DFT results

hydrogen interstitial (H_i) in amorphous In-Hf oxide with In:Hf = 5:1, N = 155 atoms, sample 2; HSE06 (remark: a learned potential made the glass; the activation energy is too high, to judge by measurements on In-Ga-Zn oxides); effective long-range hopping barrier with the deepest site as energy zero, charge +1 1.25 eV
hydrogen interstitial (H_i) in amorphous In-Mg oxide with In:Mg = 5:1, N = 145 atoms, sample 2; r²SCAN (remark: a learned potential made the glass; the activation energy is too high, to judge by measurements on In-Ga-Zn oxides); effective long-range hopping barrier with the deepest site as energy zero, charge +1 1.50 eV
hydrogen interstitial (H_i) in amorphous In-Sn oxide with In:Sn = 5:1, N = 155 atoms, sample 5; r²SCAN (remark: a learned potential made the glass; the activation energy is too high, to judge by measurements on In-Ga-Zn oxides); effective long-range hopping barrier with the deepest site as energy zero, charge +1 1.34 eV
a-SnO2:H_i, N = 156 atoms, sample 5; HSE06 (remark: a learned potential made the glass; the activation energy is too high, to judge by measurements on In-Ga-Zn oxides); effective long-range hopping barrier with the deepest site as energy zero, charge +1 1.13 eV
interstitial H in amorphous In-Ga-Mg oxide (In:Ga:Mg = 1:1:1), 154-atom sample no. 4; DD-PBE0 (remark: a learned potential made the glass; the activation energy is too high, to judge by measurements on In-Ga-Zn oxides); effective long-range hopping barrier with the deepest site as energy zero, charge +1 1.44 eV